DFT results

Task: estimate the r2SCAN shifted to the HSE06 gap result for LaCmO₂Cl₂ in P4mm.
Answer: onset of direct absorption at 1 per μm 5.86 eV, calculated onset above band gap 0.24 eV, onset of direct absorption at 10 per μm 5.95 eV, direct absorption at 589 nm 0.00 per μm and efficiency of an ideal solar cell 0.5 μm thick by direct absorption 0.0 %

Task: estimate the r2SCAN+rVV10 shifted to the HSE06 gap result for Cd₂Cl₄F₃Rb₃ in Imm2.
Answer: onset of direct absorption at 1 per μm 5.45 eV, calculated onset above band gap 0.65 eV, onset of direct absorption at 10 per μm 6.43 eV, direct absorption at 589 nm 0.00 per μm and efficiency of an ideal solar cell 0.5 μm thick by direct absorption 0.0 %

Task: estimate the r2SCAN shifted to the HSE06 gap result for CaMg₂S₃ in P3̄m1.
Answer: onset of direct absorption at 1 per μm 4.51 eV, calculated onset above band gap 0.64 eV, onset of direct absorption at 10 per μm 5.08 eV, direct absorption at 589 nm 0.00 per μm and efficiency of an ideal solar cell 0.5 μm thick by direct absorption 0.0 %

Q: What does r2SCAN shifted to the HSE06 gap give for F₉HgPd₂Rb₃ in P3̄m1?
A: The onset of direct absorption at 1 per μm is 3.31 eV, the calculated onset above band gap is 0.07 eV, the onset of direct absorption at 10 per μm is 3.46 eV, the direct absorption at 589 nm is 0.00 per μm and the efficiency of an ideal solar cell 0.5 μm thick by direct absorption is 2.2 %.

Q: What does r2SCAN shifted to the HSE06 gap give for Ba₂H₁₀Mg₃ in C2/m?
A: The onset of direct absorption at 1 per μm is 4.49 eV, the calculated onset above band gap is 0.46 eV, the onset of direct absorption at 10 per μm is 4.80 eV, the direct absorption at 589 nm is 0.00 per μm and the efficiency of an ideal solar cell 0.5 μm thick by direct absorption is 0.0 %.

Task: estimate the r2SCAN shifted to the HSE06 gap result for B₅CdO₁₀Sm in P2₁/c (remark: 4f levels left out).
Answer: onset of direct absorption at 1 per μm 6.99 eV, calculated onset above band gap 0.44 eV, onset of direct absorption at 10 per μm 7.67 eV, direct absorption at 589 nm 0.00 per μm and efficiency of an ideal solar cell 0.5 μm thick by direct absorption 0.0 %

Task: estimate the r2SCAN+U shifted to the HSE06 gap result for B₂Ba₂NiO₆ in C2/m.
Answer: onset of direct absorption at 1 per μm 5.44 eV, calculated onset above band gap 0.26 eV, onset of direct absorption at 10 per μm 5.89 eV, direct absorption at 589 nm 0.00 per μm and efficiency of an ideal solar cell 0.5 μm thick by direct absorption 0.0 %

Q: What does r2SCAN shifted to the HSE06 gap give for CsO₃Sb in R3̄?
A: The onset of direct absorption at 1 per μm is 4.94 eV, the calculated onset above band gap is 0.55 eV, the onset of direct absorption at 10 per μm is 5.32 eV, the direct absorption at 589 nm is 0.00 per μm and the efficiency of an ideal solar cell 0.5 μm thick by direct absorption is 0.0 %.

Q: What does r2SCAN+U shifted to the HSE06 gap give for AlMnO₅Y in Pbam?
A: The onset of direct absorption at 1 per μm is 3.99 eV, the calculated onset above band gap is 0.21 eV, the onset of direct absorption at 10 per μm is 4.17 eV, the direct absorption at 589 nm is 0.00 per μm and the efficiency of an ideal solar cell 0.5 μm thick by direct absorption is 0.1 %.

Q: What does r2SCAN shifted to the HSE06 gap give for AgCaO₄V in Pnma?
A: The onset of direct absorption at 1 per μm is 3.98 eV, the calculated onset above band gap is 0.24 eV, the onset of direct absorption at 10 per μm is 4.18 eV, the direct absorption at 589 nm is 0.00 per μm and the efficiency of an ideal solar cell 0.5 μm thick by direct absorption is 0.0 %.

Task: estimate the r2SCAN+rVV10 shifted to the HSE06 gap result for C₁₄H₂₆N₄O₁₀ in P1̄.
Answer: onset of direct absorption at 1 per μm 4.41 eV, calculated onset above band gap 0.02 eV, onset of direct absorption at 10 per μm 4.41 eV, direct absorption at 589 nm 0.00 per μm and efficiency of an ideal solar cell 0.5 μm thick by direct absorption 0.0 %

Task: estimate the r2SCAN shifted to the HSE06 gap result for LiInSnF6 in P-31c.
Answer: onset of direct absorption at 1 per μm 4.76 eV, calculated onset above band gap 0.34 eV, onset of direct absorption at 10 per μm 5.02 eV, direct absorption at 589 nm 0.00 per μm and efficiency of an ideal solar cell 0.5 μm thick by direct absorption 0.0 %